DFT results

ωB97M-V/SMD//B3LYP-D4 run on HF-facilitated reaction of water with SiCl(OH)₂-Cl that breaks the Si–Cl bond in aqueous solution, 3 further explicit waters, etchant at 1 mol/L, associative path (remark: this method missed its lab check) finished: Gibbs energy of the reactant complex relative to the separated reactants (25 °C) = 14.5 kJ/mol, Gibbs energy of the first transition state relative to the separated reactants (Si-O forms, 25 °C) = 44.8 kJ/mol, Gibbs energy of the intermediate relative to the separated reactants (adduct, 25 °C) = 27.8 kJ/mol, Gibbs energy of the second transition state relative to the separated reactants (Si-Cl breaks and 3 H transfers, 25 °C) = 35.9 kJ/mol, Gibbs energy of the product complex relative to the separated reactants (25 °C) = -13.8 kJ/mol
PBE0-D3(BJ)/SMD//B3LYP-D4 run on aqueous oxidation of the Ge-Ge bond of GeH2(GeH3)-GeH3 (a cluster model of germanium) by peracetic acid with HF, 3 further explicit waters, etchant at 1 mol/L, its parts already together, one-step oxidation (remark: this method missed its lab check) finished: Gibbs energy of the reactant complex relative to the separated reactants (25 °C) = 21.7 kJ/mol, Gibbs energy of the transition state relative to the separated reactants (2 Ge-O bonds form, Ge-Ge breaks, O-O breaks and H transfer, 25 °C) = 129.0 kJ/mol, Gibbs energy of the product complex relative to the separated reactants (25 °C) = -324.1 kJ/mol
PBE0-D3(BJ)/SMD//B3LYP-D4 run on aqueous cleavage of the Ge-O bond of GeH3-OH by H2O2 (keeping its O-O bond), 3 further explicit waters, etchant at 1 mol/L, associative path (remark: this method missed its lab check) finished: Gibbs energy of the reactant complex relative to the separated reactants (25 °C) = 17.3 kJ/mol, Gibbs energy of the first transition state relative to the separated reactants (Ge-O forms and 4 H transfers, 25 °C) = 81.1 kJ/mol, Gibbs energy of the intermediate relative to the separated reactants (adduct, 25 °C) = 30.8 kJ/mol, Gibbs energy of the product complex relative to the separated reactants (25 °C) = 21.9 kJ/mol
ωB97M-V/SMD//B3LYP-D4 run on aqueous-phase reaction of two molecules of HF with the low-k SiCOH model cluster Si(CH₃)(OH)₂–OSiH₃ that breaks the Si–O bond, 3 further explicit waters, etchant at 1 mol/L, its parts already together, associative path (remark: this method missed its lab check) finished: Gibbs energy of the reactant complex relative to the separated reactants (25 °C) = 27.9 kJ/mol, Gibbs energy of the first transition state relative to the separated reactants (Si-F forms, 25 °C) = 68.1 kJ/mol, Gibbs energy of the first intermediate relative to the separated reactants (adduct, 25 °C) = 54.4 kJ/mol, Gibbs energy of the second transition state relative to the separated reactants (3 H transfers, 25 °C) = 62.1 kJ/mol, Gibbs energy of the second intermediate relative to the separated reactants (adduct, 25 °C) = 46.0 kJ/mol, Gibbs energy of the product complex relative to the separated reactants (25 °C) = 12.3 kJ/mol
r²SCAN-D4/SMD//B3LYP-D4 run on the aqueous cleavage of the Si-N bond of Si(NHSiH3)2(OH)-NHSiH3 (a cluster model of silicon nitride) by H3PO4 with H3O⁺, 3 further explicit waters, etchant at 1 mol/L, its parts already together, associative path (remark: this method missed its lab check) finished: Gibbs energy of the reactant complex relative to the separated reactants (25 °C) = 8.6 kJ/mol, Gibbs energy of the first transition state relative to the separated reactants (Si-O forms, 25 °C) = 40.0 kJ/mol, Gibbs energy of the first intermediate relative to the separated reactants (adduct, 25 °C) = 7.9 kJ/mol, Gibbs energy of the second intermediate relative to the separated reactants (adduct, 25 °C) = -4.2 kJ/mol, Gibbs energy of the second transition state relative to the separated reactants (H transfer, 25 °C) = -4.0 kJ/mol, Gibbs energy of the third intermediate relative to the separated reactants (adduct, 25 °C) = -10.7 kJ/mol
ωB97M-V/C-PCM//B3LYP-D4 run on aqueous cleavage of the Ge-N bond of Ge(OH)3-NHGeH3 (a cluster model of germanium oxynitride) by OH⁻, 3 further explicit waters, etchant at 1 mol/L, associative path (remark: this method missed its lab check) finished: Gibbs energy of the reactant complex relative to the separated reactants (25 °C) = 0.9 kJ/mol, Gibbs energy of the first transition state relative to the separated reactants (Ge-O forms and H transfer, 25 °C) = 26.6 kJ/mol, Gibbs energy of the first intermediate relative to the separated reactants (adduct, 25 °C) = -9.7 kJ/mol, Gibbs energy of the second transition state relative to the separated reactants (H transfer, 25 °C) = 25.2 kJ/mol, Gibbs energy of the second intermediate relative to the separated reactants (adduct, 25 °C) = 10.8 kJ/mol, Gibbs energy of the third transition state relative to the separated reactants (H transfer, 25 °C) = 16.8 kJ/mol
PBE0-D3(BJ)/SMD//B3LYP-D4 run on Si-H bond oxidation by H₂O₂ in water (SiGe cluster model Si(GeH₃)(SiH₃)(OH)-H), 3 further explicit waters, etchant at 1 mol/L, multistep oxidation (remark: this method missed its lab check) finished: Gibbs energy of the reactant complex relative to the separated reactants (25 °C) = 17.8 kJ/mol, Gibbs energy of the intermediate relative to the separated reactants (adduct, 25 °C) = 72.8 kJ/mol, Gibbs energy of the second transition state relative to the separated reactants (H-O forms, Si-H breaks, O-O breaks and H transfer, 25 °C) = 107.0 kJ/mol, Gibbs energy of the product complex relative to the separated reactants (25 °C) = -418.1 kJ/mol
ωB97M-V/C-PCM//B3LYP-D4 run on the aqueous cleavage of the Si-H bond of Si(OSiH3)3-H (a cluster model of silicon's native oxide) by acid hydrolysis with H3O⁺, 3 further explicit waters, etchant at 1 mol/L, associative path (remark: this method missed its lab check; probably too high, as the hydronium must stay beside the bond) finished: Gibbs energy of the reactant complex relative to the separated reactants (25 °C) = 46.6 kJ/mol, Gibbs energy of the first transition state relative to the separated reactants (Si-O forms, 25 °C) = 107.8 kJ/mol, Gibbs energy of the intermediate relative to the separated reactants (adduct, 25 °C) = 107.1 kJ/mol, Gibbs energy of the second transition state relative to the separated reactants (Si-H breaks and 2 H transfers, 25 °C) = 151.8 kJ/mol, Gibbs energy of the product complex relative to the separated reactants (25 °C) = -34.5 kJ/mol
LC-ωPBE-D3(BJ)/SMD//B3LYP-D4 run on aqueous Si-F hydrolysis on post-halogen-etch Si (Si(SiH₃)₃-F cluster) with H₃O⁺ as the acid, no further explicit waters, etchant at 1 mol/L, direct path with no adduct (remark: this method missed its lab check; with so few waters the separated reactants lie too high, so the etchant seems too reactive) finished: Gibbs energy of the reactant complex relative to the separated reactants (25 °C) = 20.5 kJ/mol, Gibbs energy of the transition state relative to the separated reactants (Si-O forms, Si-F breaks and H transfer, 25 °C) = 188.3 kJ/mol, Gibbs energy of the product complex relative to the separated reactants (25 °C) = 67.3 kJ/mol
LC-ωPBE-D3(BJ)/SMD//B3LYP-D4 run on splitting of the Si–Si linkage in SiH₂(SiH₃)-SiH₃ (a molecular model of silicon) by the combined action of HF and H₃O⁺ in water, 3 further explicit waters, etchant at 1 mol/L, its parts already together, direct path with no adduct (remark: this method missed its lab check) finished: Gibbs energy of the reactant complex relative to the separated reactants (25 °C) = 32.0 kJ/mol, Gibbs energy of the transition state relative to the separated reactants (Si-F forms, Si-Si breaks and 3 H transfers, 25 °C) = 150.4 kJ/mol, Gibbs energy of the product complex relative to the separated reactants (25 °C) = -32.1 kJ/mol
ωB97M-V/C-PCM//B3LYP-D4 run on breaking of the B–O bond in the [B(OH)F₂-OSiH₃]⁻ cluster model of borosilicate glass by aqueous OH⁻, 3 further explicit waters, etchant at 1 mol/L, dissociative path (remark: this method missed its lab check; continuum solvation is poor at so high a charge) finished: Gibbs energy of the reactant complex relative to the separated reactants (25 °C) = 32.3 kJ/mol, Gibbs energy of the first transition state relative to the separated reactants (B-O breaks, 25 °C) = 90.9 kJ/mol, Gibbs energy of the intermediate relative to the separated reactants (with the bond broken and nothing in its place, 25 °C) = 68.9 kJ/mol, Gibbs energy of the second transition state relative to the separated reactants (B-O forms and H transfer, 25 °C) = 94.7 kJ/mol, Gibbs energy of the product complex relative to the separated reactants (25 °C) = 9.8 kJ/mol
PBE0-D3(BJ)/SMD//B3LYP-D4 run on Si–Ge bond oxidation by peracetic acid in water (SiH(GeH₃)F–GeH₃ cluster model of SiGe), 3 further explicit waters, etchant at 1 mol/L, multistep oxidation (remark: this method missed its lab check) finished: Gibbs energy of the reactant complex relative to the separated reactants (25 °C) = 27.3 kJ/mol, Gibbs energy of the intermediate relative to the separated reactants (adduct, 25 °C) = 38.0 kJ/mol, Gibbs energy of the second transition state relative to the separated reactants (Ge-O forms, Si-Ge breaks, O-O breaks and 2 H transfers, 25 °C) = 63.4 kJ/mol, Gibbs energy of the product complex relative to the separated reactants (25 °C) = -420.1 kJ/mol